Formula; Space group; Method; E_form [eV/atom]; experiment
ZrFeAl; Amm2; DFT (r2SCAN); -0.40; -
stannite Cu2ZnSiS4; I-42m; r²SCANh; -0.72; -
BiSbSeBr; R-3m; DFT (r2SCAN); -0.47; -
AgHgSBr; Pmma; r²SCAN+rVV10; -0.36; -
ZnAl2Si; P4/mmm; r²SCAN+rVV10; 0.19; -
NaBa3PdO6; R-3c; DFT (r2SCAN); -2.06; -
Ag2MgGeS4; I-4; hybrid DFT (HSE06); -0.65; -
MgPd3Sn; Cmcm; DFT (r2SCAN); -0.61; -
Fe3GaN; R-3m; DFT (r2SCAN); -0.09; -
SrIn2As2; P2/m; DFT (r2SCAN); -0.79; -
TlHClF; Ima2; HSE06+D3; -1.38; -
zinc-blende CdTe; F-43m; r²SCANh; -0.62; formation enthalpy -92.5 kJ/mol, or -0.479 eV/atom (single crystal, 298 K)
Heusler ScCu2In; -; r²SCAN+rVV10; -0.36; -
Bi3SbTe6; P2_1/m; r²SCAN+rVV10; -0.19; -
Te2O5; P2_1; DFT (r2SCAN); -1.03; -
Sr2Pd2Sn; Fdd2; DFT (r2SCAN); -0.79; -